First-principles data

compound  space group  system  experimental value  functional  remark  EA [eV]
ordered Cd0.5Zn0.5S (11-20)  R3m  7.9 Å thick  -  HSE  -  3.6
ordered Cd0.5Hg0.5S0.5Se0.5 (11-20)  P3m1  8.4 Å thick  -  SCAN  -  4.4
Ga3Te2S  -  nanosheet  -  GGA-PBEsol  -  3.6
high-temperature tetragonal NbPO5 (100)  -  16.1 Å thick  -  PBE0@PBE  -  4.1
WAlN2 (11-20)  P3m1  6.0 Å thick  -  GGA-PBE  -  3.5
ordered Mg0.5Cd0.5Se (11-20)  P3m1  4.3 Å thick  -  GGA-PBEsol  -  3.7
ordered In0.5Al0.5P0.5As0.5 (11-20)  R3m  6.1 Å thick  -  GGA-PBEsol  -  4.9
CuI  P3m1  sheet, 4 layers  CuI (F-43m): electron affinity 3 eV  PBE+D3(BJ)  doubtful  3.1